GaEt3 adsorbed on dried amorphous SiO2, with strained, exposed Si and 1.4 free OH per nm², coverage 0.69 per nm², reacted: split into GaC4H10 (on O) and C2H5 (on Si), 1 Ga-C bond opened
functional: rev-vdW-DF2//r²SCAN+rVV10
remark: the same calculation in r2SCAN+rVV10 missed its lab check; one small patch, and a learned potential made the glass; the surface is metastable, as it has a lower form; other products may be lower
reactive adsorption energy from the gas (negative if exothermic): -3.10 eV

H2O2 on clean AlN(10-10), coverage 1.08 per nm², reacted: split into O2 (on Al) and 2 × H (on N), 2 O-H bonds opened
functional: rev-vdW-DF2//r²SCAN+rVV10
remark: not checked against measurements; other products may be lower
reactive adsorption energy from the gas (negative if exothermic): -4.10 eV

CF2 on the fully Si–H terminated Si(111) surface, coverage 0.87 per nm², reacted: CHF2 (with H from the surface, on Si)
functional: rev-vdW-DF2//r²SCAN+rVV10
remark: not checked against measurements; other products may be lower
reactive adsorption energy from the gas (negative if exothermic): -2.62 eV

Ru(0001) with adsorbed O2 and no other surface species or termination layer, coverage 0.99 per nm², reacted: split into 2 × O (on Ru), 1 O-O bond opened
functional: rev-vdW-DF2
remark: the same calculation in r2SCAN+rVV10 missed its lab check; other products may be lower
reactive adsorption energy from the gas (negative if exothermic): -5.84 eV

CF3COOH on Ir(111) bearing a (2×2) quarter layer of O at fcc sites, coverage 0.98 per nm², reacted: split into C2O2F3 (on Ir) and H (on O), 1 O-H bond opened
functional: rev-vdW-DF2
remark: not checked against measurements; other products may be lower
reactive adsorption energy from the gas (negative if exothermic): -1.25 eV

SiCl4 on GaN(0001) where each top Ga atom carries either OH (three in four) or H2O (one in four), coverage 0.95 per nm², reacted: split into SiOCl3 (with O from the surface, unbound) and Cl (on Ga), 1 Si-Cl bond opened
functional: RPBE-D3//r²SCAN+rVV10
remark: not checked against measurements; the slab has an unscreened polarization field; the surface is metastable, as it has a lower form; other products may be lower
reactive adsorption energy from the gas (negative if exothermic): -1.44 eV

CF3COOH adsorbed on hydroxylated m-HfO2(-111), 2.3 terminal + 2.3 bridging OH nm⁻², coverage 0.76 per nm², reacted: split into C2O2F3 (on Hf) and H (on O), 1 O-H bond opened
functional: rev-vdW-DF2//r²SCAN+rVV10
remark: not checked against measurements; other products may be lower
reactive adsorption energy from the gas (negative if exothermic): -2.33 eV

RuO4 adsorbed on bare θ-TaN(0001), ending in Ta, coverage 1.12 per nm², reacted: split into Ru (on Ta) and 4 × O (on Ta), 4 Ru-O bonds opened
functional: rev-vdW-DF2
remark: the same calculation in r2SCAN+rVV10 missed its lab check; the surface is metastable, as it has a lower form; other products may be lower
reactive adsorption energy from the gas (negative if exothermic): -18.83 eV

H2S adsorbed on fluorinated wurtzite ZnO(0001), with 5.6 bridging F per nm², coverage 0.92 per nm², reacted: split into SH (on Zn) and H (on F), 1 S-H bond opened
functional: ωB97M-V//r²SCAN+rVV10
remark: not checked against measurements; the slab has an unscreened polarization field; other products may be lower
reactive adsorption energy from the gas (negative if exothermic): -0.86 eV

MeOH adsorbed on bare TiN(111), ending in Ti, coverage 1.08 per nm², reacted: split into CH3 (on Ti) and OH (on Ti), 1 C-O bond opened
functional: r²SCAN+rVV10
remark: this method missed its lab check; the slab's magnetism is unchecked; the slab's magnetism is probably much exaggerated; other products may be lower
reactive adsorption energy from the gas (negative if exothermic): -4.92 eV

MoO2Cl2 adsorbed on fluorinated anatase TiO2(101), with 5.2 terminal F and 5.2 bridging F per nm², coverage 0.86 per nm², reacted: MoO2FCl2 (with F from the surface, on F and Ti)
functional: ωB97M-V//r²SCAN+rVV10
remark: not checked against measurements; other products may be lower
reactive adsorption energy from the gas (negative if exothermic): -0.41 eV

BCl3 adsorbed on bare Ge(100), with buckled dimers (p(2×2)), coverage 0.78 per nm², reacted: split into BCl2 (on Ge) and Cl (on Ge), 1 B-Cl bond opened
functional: r²SCAN+rVV10
remark: this method missed its lab check; other products may be lower
reactive adsorption energy from the gas (negative if exothermic): -1.49 eV

Pt(MeCp)Me3 adsorbed on bare Si0.5Ge0.5(100), with buckled dimers (p(2×2)), coverage 0.82 per nm², reacted: split into PtC8H13 (on Ge and Si) and CH3 (on Si), 4 Pt-C bonds opened
functional: rev-vdW-DF2//r²SCAN+rVV10
remark: the same calculation in r2SCAN+rVV10 missed its lab check; one random arrangement of the alloy; other products may be lower
reactive adsorption energy from the gas (negative if exothermic): -2.48 eV

HfI4 adsorbed on bare α-Al2O3(0001), coverage 0.73 per nm², reacted: split into HfI3 (on Al and O) and I (on Al), 1 Hf-I bond opened
functional: RPBE-D3//r²SCAN+rVV10
remark: not checked against measurements; other products may be lower
reactive adsorption energy from the gas (negative if exothermic): -4.81 eV

adsorbed SiH4 on a bare β-Mo2N (001) surface, coverage 0.69 per nm², reacted: split into SiH (on Mo) and 3 × H (on Mo), 3 Si-H bonds opened
functional: rev-vdW-DF2
remark: the same calculation in r2SCAN+rVV10 missed its lab check; the surface is metastable, as it has a lower form; other products may be lower
reactive adsorption energy from the gas (negative if exothermic): -2.77 eV

SiCl4 on hydroxylated SrO-terminated tetragonal SrTiO3(001) with 3.3 μ2-OH (Sr–OH–Sr) and 3.3 lattice OH per nm², coverage 0.83 per nm², reacted: split into SiCl3 (on O and Sr) and Cl (on Sr), 1 Si-Cl bond opened
functional: ωB97M-V//r²SCAN+rVV10
remark: not checked against measurements; the real surface's reconstruction is left out; the surface is metastable, as it has a lower form; other products may be lower
reactive adsorption energy from the gas (negative if exothermic): -3.29 eV

atomic O adsorbed on 4H-SiC(0001), with one OH on each top Si atom, coverage 1.02 per nm², reacted: O2H (with OH from the surface, on Si)
functional: r²SCAN+rVV10
remark: not checked against measurements; an idealized termination; other products may be lower
reactive adsorption energy from the gas (negative if exothermic): -1.50 eV

HfCl4 on clean RuAl(110), coverage 1.00 per nm², reacted: split into HfCl3 (on Al and Ru) and Cl (on Al and Ru), 1 Hf-Cl bond opened
functional: r²SCAN+rVV10
remark: this method missed its lab check; other products may be lower
reactive adsorption energy from the gas (negative if exothermic): -2.67 eV

methyl alcohol adsorbed on an uncovered titanium (0001) surface, coverage 0.84 per nm², reacted: split into CH3O (on Ti) and H (on Ti), 1 O-H bond opened
functional: rev-vdW-DF2
remark: the same calculation in r2SCAN+rVV10 missed its lab check; the program warned about an electronic state; other products may be lower
reactive adsorption energy from the gas (negative if exothermic): -3.90 eV

SiMe3Cl adsorbed on hydroxylated bixbyite In2O3(111), with 3.4 bridging OH per nm², coverage 0.56 per nm², reacted: split into SiC3H9 (on O) and Cl (on In), 1 Si-Cl bond opened
functional: HSE06-D3//r²SCAN+rVV10
remark: not checked against measurements; other products may be lower
reactive adsorption energy from the gas (negative if exothermic): -2.15 eV

Ta(NtBu)(NEt2)3 adsorbed on β-Si3N4(0001) with 6.0 OH and 6.0 NH per nm², coverage 0.67 per nm², reacted: TaC16H40N4 (with H from the surface, unbound)
functional: HSE06-D3//r²SCAN+rVV10
remark: not checked against measurements; the surface is metastable, as it has a lower form; other products may be lower
reactive adsorption energy from the gas (negative if exothermic): -1.47 eV

adsorbed Si2Cl6 on a bare β-Ga2O3 (010) surface, coverage 0.73 per nm², reacted: split into Si2Cl4 (on O) and 2 × Cl (on Ga), 2 Si-Cl bonds opened
functional: RPBE-D3//r²SCAN+rVV10
remark: not checked against measurements; the surface is metastable, as it has a lower form; other products may be lower
reactive adsorption energy from the gas (negative if exothermic): -4.54 eV

Mo(110) with adsorbed WCl5 and no other surface species or termination layer, coverage 0.89 per nm², reacted: split into WCl (on Mo) and 4 × Cl (on Mo), 4 W-Cl bonds opened
functional: r²SCAN+rVV10
remark: this method missed its lab check; other products may be lower
reactive adsorption energy from the gas (negative if exothermic): -8.46 eV

Cu(111) with adsorbed I2 and no other surface species or termination layer, coverage 1.14 per nm², reacted: split into 2 × I (on Cu), 1 I-I bond opened
functional: r²SCAN+rVV10
remark: this method missed its lab check
reactive adsorption energy from the gas (negative if exothermic): -4.09 eV